Within DFT-r2SCAN, the (0001) face of NiFe3 in R-3m (film 4.0 angstroms in thickness) is found to have a DOS within ~0.2 eV of E_F of 0.639 states/eV per atom, a spin polarisation of the electronic states near the Fermi level of -57.08 % and a maximum site-projected spin moment of 3.099 μ_B. Within DFT (LDA), the neutral germanium vacancy (VGe) in AlLa2Ge2 in P4/mbm (30-site supercell, all Δμ = 0 relative to the elemental phases) (remark: doubtful: it includes the strain energy of another functional's geometry) is found to have a formation energy E_f of 1.93 eV. Within PBEsol+D3(BJ), lead substituting for gallium (PbGa) in GaCd2AgS4 in Pmn21 (1 of 4 replaced) is found to have a total magnetic moment per cell of 0.925 μ_B and a maximum site-projected spin moment of 0.170 μ_B. Within MS2, Fe6MgP4 in P-6m2 is found to have a DOS within ~0.4 eV of E_F of 0.651 states/eV per atom. Within PET-OMAD-S (machine-learned potential), Mo4W2Nb in I4mm is found to have a lowest ω_opt(Γ) (< 0 if imaginary) of 78.71 cm-1. The (11-20) face of K5RbAs2 in P3m1 (film 5.8 angstroms in thickness) was studied in DFT-r2SCAN, where its E_vac − E_VBM equals 1.85 eV. Within DFT-r2SCAN, BaRh2F12 in P-1 is found to have a maximum site-projected spin moment of 1.056 μ_B. The (010) face of Cr2O3 (chromic oxide) in Immm (film 7.7 angstroms in thickness) was studied in LDA+U (remark: not the ground state), where its magnetic moment equals 1.20 Bohr magnetons per atom. Within r2SCAN+D3(BJ), a free-standing 2D crystal of Sn2TaS2Se4 in C2/m (1 monolayer) is found to have a work function Φ of 5.40 eV. Within DFT-r2SCAN, the neutral phosphorus vacancy (VP) (site 4 of 4) in GaCu4P10 in R3m (30-atom supercell) is found to have a DOS within ~0.4 eV of E_F of 0.234 states/eV per atom. Within DFT-r2SCAN, neutral neon at an interstitial site (Ne_i) in NbTlNa2O4 in I-42m (32-atom supercell) is found to have a largest displacement magnitude among host-lattice atoms of 0.268 Å. Within r2SCAN+D3(BJ)-ATM, the (100) face of CsSbF4 (cesium tetrafluoroantimonate(III)) in C2 (film 7.5 angstroms in thickness) is found to have an E_vac − E_VBM of 6.99 eV. InAu4 in C2/m was studied in HSE03, where its DOS within ~0.4 eV of E_F equals 0.251 states/eV per atom. The (101) face of L10 IrV (film 4.4 angstroms in thickness) was studied in DFT-HSE06 (remark: doubtful), where its DOS within ~0.2 eV of E_F equals 0.786 states/eV per atom. The (10-10) face of CuRh3 in R-3m (film 7.7 angstroms in thickness) was studied in DFT-HSE06 (remark: doubtful: it includes the strain energy of another functional's geometry), where its specific surface energy equals 2.33 J m-2. Within DFT-r2SCAN, neutral antisite platinum on the rhodium sublattice (PtRh) in PtRhScY in P4mm (32-atom supercell) is found to have a DOS within ~0.4 eV of E_F of 0.532 states/eV per atom. Within DFT-r2SCAN, the (110) face of Cr3V5 in P4/mmm (film 10.2 angstroms in thickness) is found to have a DOS within ~0.2 eV of E_F of 1.001 states/eV per atom. Within r2SCAN+rVV10, cadmium substituting for calcium (CdCa) in orthorhombic CaGe2O5 (1 of 4 replaced) is found to have a calculated widest gap in the density of states around E_F of 3.420 eV and a calculated HOMO-LUMO gap of 3.420 eV. Within DFT-PBEsol, a (10-10) surface slab of Al3PdY3Si2 (about 12 Å thick, orientation given in the ordered crystal's axes, with gadolinium in place of the outermost yttrium) is found to have a mean NN distance of 2.710 Å, a height difference Δz between the highest and lowest atoms of 10.87 Å and a nearest-neighbour distance from a substitution site to the rest of the slab of 2.875 Å. Within DFT-PBEsol, the neutral rhodium vacancy (VRh) in In4Pd2Rh in I4/mmm (28-site supercell, all Δμ = 0 relative to the elemental phases) is found to have a formation energy E_f of 0.81 eV. Within DFT-r2SCAN, a neutral O vacancy (2-fold site) in K3Mn2O8 in R-3m (26-atom cell) is found to have an average outward breathing displacement of the defect's nearest neighbours of 0.342 Å and a largest displacement magnitude among host-lattice atoms of 0.342 Å. Within DFT-r2SCAN, titanium substituting for manganese (TiMn) in RhMn4Ta in F-43m (1 of 16 replaced) (remark: doubtful: the average over energy may be far from the value at the Fermi level itself, and can even change the other way) is found to have a DOS within ~0.4 eV of E_F of 1.126 states/eV per atom. The (11-20) face of Y2CF2 in P-3m1 (film 7.3 angstroms in thickness) was studied in DFT-HSE06, where its conduction band minimum below the vacuum level equals 1.52 eV. Within PET-OMat-S (machine-learned potential), NiRu2Y3 in P4/mmm is found to have a bulk modulus B_0 of 98 GPa.